DFT results

With GGA-PBEsol, we obtain for ZrPtGe (P$\bar{6}$m2) a ΔE$_{f}$ of -1.00 eV atom⁻¹.